Computed values

Calculations on a 6-atom Ni cluster on Si(111), with one CH3 on each top Si atom (lowest flat-lying form) with r2SCAN+rVV10 (remark: may include a change of the surface itself; an atom lies within the surface; the lowest form lies wholly beneath the top layer; the flat form isn't level) yield a shortest adsorbate–Si(surface) distance of 2.20 Å, a Bader charge transfer from the cluster to the support (positive when the cluster loses electrons) of -2.17 e and an energy to detach the cluster from the support with its shape held frozen (positive if bound) of 19.05 eV.